According to DFT-PBEsol, BaSe (space group P6_3/mmc, No. 194) has a shear modulus (Hill average) of 20.32 GPa, a Young's modulus (Hill average) of 51.90 GPa, an elastic constant C11 of 57.70 GPa, an elastic constant C12 of 29.00 GPa and an elastic constant C13 of 22.54 GPa.
According to DFT-PBEsol, RbNaAg2Se2 (space group P-3m1) has a shear modulus (Hill average) of 15.88 GPa, a Young's modulus (Hill average) of 41.13 GPa, an elastic constant C11 of 88.13 GPa, an elastic constant C12 of 44.17 GPa, an elastic constant C13 of 20.70 GPa and an elastic constant C33 of 26.10 GPa.
According to PET-OMAD-S (machine-learned potential), GaSiCN (space group P3m1, No. 156) has a shear modulus (Hill average) of 134.7 GPa, a Young's modulus (Hill average) of 329.6 GPa, an elastic constant C11 of 396.0 GPa, an elastic constant C12 of 119.4 GPa, an elastic constant C13 of 75.23 GPa and an elastic constant C33 of 458.2 GPa.
According to PET-OMat-S (machine-learned potential), Y4Ti4Pb3Ge (space group I4mm) has a shear modulus (Hill average) of 36.11 GPa, a Young's modulus (Hill average) of 92.56 GPa, an elastic constant C11 of 146.1 GPa, an elastic constant C12 of 22.19 GPa, an elastic constant C13 of 41.70 GPa and an elastic constant C33 of 132.5 GPa.
At the PET-OMAD-S (machine-learned potential) level, KYIn2I6 (space group R3, No. 146) shows a shear modulus (Hill average) of 2.57 GPa, a Young's modulus (Hill average) of 7.20 GPa, an elastic constant C11 of 17.26 GPa, an elastic constant C12 of 14.09 GPa, an elastic constant C13 of 9.68 GPa and an elastic constant C33 of 11.47 GPa.
According to DFT-PBEsol, CdHg6Te7 (space group R3m) has a shear modulus (Hill average) of 14.02 GPa, a Young's modulus (Hill average) of 37.83 GPa, an elastic constant C11 of 65.25 GPa, an elastic constant C12 of 32.75 GPa, an elastic constant C13 of 28.05 GPa and an elastic constant C33 of 69.03 GPa.
At the DFT-PBEsol level, Li5PSe (space group P4/mmm) shows a shear modulus (Hill average) of 35.08 GPa, a Young's modulus (Hill average) of 81.42 GPa, an elastic constant C11 of 99.94 GPa, an elastic constant C12 of -3.55 GPa and an elastic constant C13 of 24.79 GPa.
According to MACE-MPA-0 (machine-learned potential), Li2PbGeTe2SSe (space group Cm, No. 8) has a shear modulus (Hill average) of 9.91 GPa, a Young's modulus (Hill average) of 25.00 GPa, a highest zone-centre vibration of the computed cell of 324.6 cm⁻¹, an energy of mixing from Li2PbGeS3Se and Li2PbGeTe3Se in the Cm structure of 10.01 meV/atom, a Poisson's ratio (Hill average) of 0.261 and a longitudinal speed of sound in a polycrystal of 2.484 km/s.
At the PET-OMat-S (machine-learned potential) level, Mg2Zn5STe6 (space group R3m, No. 160) shows a shear modulus (Hill average) of 17.34 GPa, a Young's modulus (Hill average) of 45.49 GPa, an elastic constant C11 of 65.15 GPa, an elastic constant C12 of 29.28 GPa, an elastic constant C13 of 23.67 GPa and an elastic constant C33 of 79.50 GPa.
At the vdW-DF3-opt2 level, LaAuCdSb2 (space group P3m1, No. 156) shows a shear modulus (Hill average) of 21.36 GPa, a Young's modulus (Hill average) of 56.46 GPa, an elastic constant C11 of 102.9 GPa, an elastic constant C12 of 39.03 GPa, an elastic constant C13 of 34.63 GPa and an elastic constant C33 of 65.28 GPa.
According to rVV10, NbVO5 (space group P21/m) has a shear modulus (Hill average) of 40.20 GPa, a Young's modulus (Hill average) of 98.03 GPa, a highest zone-centre vibration of the computed cell of 958.2 cm⁻¹, an energy of mixing from V2O5 and Nb2O5 in the P21/m structure of 32.91 meV/atom and a Poisson's ratio (Hill average) of 0.219.
At the DFT-PBEsol level, rock-salt GaN (space group Fm-3m, No. 225) shows a shear modulus (Hill average) of 153.0 GPa, a Young's modulus (Hill average) of 376.1 GPa, an elastic constant C11 of 353.6 GPa, an elastic constant C12 of 170.1 GPa, an elastic constant C44 of 215.6 GPa and a Poisson's ratio (Hill average) of 0.229. In experiments on GaN (P63mc), the shear modulus is 118 GPa, the Young's modulus is 295 GPa (nanoindentation) and the Poisson's ratio is 0.23 (biaxial strain, survey of literature data, x-ray lattice strain).
According to DFT-PBEsol, K3RbBeAs2 (space group R3m) has a shear modulus (Hill average) of 8.04 GPa, a Young's modulus (Hill average) of 20.75 GPa, an elastic constant C11 of 29.89 GPa, an elastic constant C12 of 10.89 GPa and an elastic constant C13 of 6.32 GPa.
According to MACE-MPA-0 (machine-learned potential), NaBaSrO6I (space group R3, No. 146) has a shear modulus (Hill average) of 18.82 GPa, a Young's modulus (Hill average) of 48.37 GPa, an elastic constant C11 of 56.25 GPa, an elastic constant C12 of 13.12 GPa, an elastic constant C13 of 34.12 GPa and an elastic constant C33 of 88.63 GPa.
According to MACE-MPA-0 (machine-learned potential), ScMnFe4 (space group F-43m) has a shear modulus (Hill average) of 66.96 GPa, a Young's modulus (Hill average) of 171.1 GPa, an elastic constant C11 of 202.4 GPa, an elastic constant C12 of 91.03 GPa, an elastic constant C44 of 75.75 GPa and a Poisson's ratio (Hill average) of 0.278.
According to MACE-MPA-0 (machine-learned potential), Hf2MoFe (space group Fm-3m) has a shear modulus (Hill average) of 82.48 GPa, a Young's modulus (Hill average) of 213.5 GPa, an elastic constant C11 of 319.1 GPa, an elastic constant C12 of 99.99 GPa, an elastic constant C44 of 68.13 GPa and a Poisson's ratio (Hill average) of 0.294.
At the DFT-HSE06 level, Sr2SiO4 (space group Fddd, No. 70) shows a shear modulus (Hill average) of 33.71 GPa, a Young's modulus (Hill average) of 89.91 GPa, a highest zone-centre vibration of the computed cell of 907.1 cm⁻¹, a Poisson's ratio (Hill average) of 0.334, a longitudinal speed of sound in a polycrystal of 5.675 km/s and a transverse speed of sound in a polycrystal of 2.836 km/s.
At the PET-OMat-S (machine-learned potential) level, Sr4Au2N (space group I4/mmm, No. 139) shows a shear modulus (Hill average) of 16.07 GPa, a Young's modulus (Hill average) of 41.97 GPa, an elastic constant C11 of 67.46 GPa, an elastic constant C12 of 14.24 GPa, an elastic constant C13 of 24.22 GPa and an elastic constant C33 of 64.07 GPa.
At the PET-MAD-S 1.6 (machine-learned potential) level, TiSiTa2C4 (space group P2/m, No. 10) shows a shear modulus (Hill average) of 150.2 GPa, a Young's modulus (Hill average) of 377.7 GPa, a Poisson's ratio (Hill average) of 0.258, a longitudinal speed of sound in a polycrystal of 6.887 km/s, a transverse speed of sound in a polycrystal of 3.935 km/s and an elastic Debye temperature of 596.4 K.
According to PET-OMat-S+D3(BJ) (machine-learned potential), Ba2SeH2 (space group I4/mmm) has a shear modulus (Hill average) of 15.88 GPa, a Young's modulus (Hill average) of 41.56 GPa, an elastic constant C11 of 76.35 GPa, an elastic constant C12 of 17.17 GPa, an elastic constant C13 of 20.80 GPa and an elastic constant C33 of 57.51 GPa.
At the DFT-PBEsol level, CsRbCa2Bi2 (space group P4mm, No. 99) shows a shear modulus (Hill average) of 8.95 GPa, a Young's modulus (Hill average) of 22.87 GPa, an elastic constant C11 of 35.11 GPa, an elastic constant C12 of 5.38 GPa and an elastic constant C13 of 11.84 GPa.
At the PET-OMat-S (machine-learned potential) level, LiHfIrGe (space group F-43m, No. 216) shows a shear modulus (Hill average) of 68.40 GPa, a Young's modulus (Hill average) of 178.6 GPa, an elastic constant C11 of 206.3 GPa, an elastic constant C12 of 127.0 GPa, an elastic constant C44 of 98.52 GPa and a Poisson's ratio (Hill average) of 0.306.
According to SevenNet-0 (machine-learned potential), K2Au2SeS3 (space group Amm2, No. 38) has a shear modulus (Hill average) of 6.73 GPa, a Young's modulus (Hill average) of 17.75 GPa, a highest zone-centre vibration of the computed cell of 296.9 cm⁻¹, an energy of mixing from KAuSe2 and KAuS2 in the P4/mbm structure of -0.941 meV/atom, a Poisson's ratio (Hill average) of 0.318 and a longitudinal speed of sound in a polycrystal of 2.239 km/s.
At the PET-OMat-S (machine-learned potential) level, HgAl4As4Se (space group R3m, No. 160) shows a shear modulus (Hill average) of 33.92 GPa, a Young's modulus (Hill average) of 85.97 GPa, an elastic constant C11 of 110.6 GPa, an elastic constant C12 of 37.55 GPa, an elastic constant C13 of 32.09 GPa and an elastic constant C33 of 130.2 GPa.